| Formula | Symmetry | Theory | Result |
|---|---|---|---|
| C8H13N2O5P | Pc | r²SCAN+SOC | spin-splitting energy ΔE (VB) 0.00 meV; SOC-induced conduction-band spin splitting 0.00 meV |
| NaBaSb | P-62m | r²SCAN+SOC | spin-splitting energy ΔE (VB) 0.00 meV; SOC-induced conduction-band spin splitting 0.00 meV |
| BaLuF5 | C2/c | r²SCAN+SOC | spin-splitting energy ΔE (VB) 0.00 meV; valence-band spin-splitting strength α_v 0.00 eV Å; SOC-induced conduction-band spin splitting 0.00 meV; spin-splitting strength α in the conduction band 0.00 eV Å |
| NbHBr6 | P-1 | r²SCAN+SOC | spin-splitting energy ΔE (VB) 0.00 meV; valence-band spin-splitting strength α_v 0.00 eV Å; SOC-induced conduction-band spin splitting 0.00 meV; spin-splitting strength α in the conduction band 0.00 eV Å |
| AgHgBr3 | Cmc21 | r²SCAN+SOC | spin-splitting energy ΔE (VB) 7 meV; valence-band spin-splitting strength α_v 0.09 eV Å; SOC-induced conduction-band spin splitting 0.00 meV |
| Cs4ZnP2 | R-3m | r²SCAN+SOC | spin-splitting energy ΔE (VB) 0.00 meV; valence-band spin-splitting strength α_v 0.00 eV Å; SOC-induced conduction-band spin splitting 0.00 meV; spin-splitting strength α in the conduction band 0.00 eV Å |
| Ca2Ag3F7 | Cmc21 | r²SCAN+SOC | spin-splitting energy ΔE (VB) 9 meV; valence-band spin-splitting strength α_v 0.06 eV Å; SOC-induced conduction-band spin splitting 0.00 meV |
| Cd3O2S | Cc | r²SCAN+SOC | spin-splitting energy ΔE (VB) 0.00 meV; SOC-induced conduction-band spin splitting 0.00 meV |
| CsCl-type BaTe | - | r²SCAN+SOC | spin-splitting energy ΔE (VB) 0.00 meV; valence-band spin-splitting strength α_v 0.00 eV Å; SOC-induced conduction-band spin splitting 0.00 meV; spin-splitting strength α in the conduction band 0.00 eV Å |
| K2WO2(P2O7) | C2/c | r²SCAN+SOC | spin-splitting energy ΔE (VB) 0.00 meV; valence-band spin-splitting strength α_v 0.00 eV Å; SOC-induced conduction-band spin splitting 0.00 meV; spin-splitting strength α in the conduction band 0.00 eV Å |
| C10H5FO3 | P-1 | r²SCAN+SOC | spin-splitting energy ΔE (VB) 0.00 meV; valence-band spin-splitting strength α_v 0.00 eV Å; SOC-induced conduction-band spin splitting 0.00 meV; spin-splitting strength α in the conduction band 0.00 eV Å |
| Ga4SnO8 | C2/m | r²SCAN+SOC | spin-splitting energy ΔE (VB) 0.00 meV; valence-band spin-splitting strength α_v 0.00 eV Å; SOC-induced conduction-band spin splitting 0.00 meV; spin-splitting strength α in the conduction band 0.00 eV Å |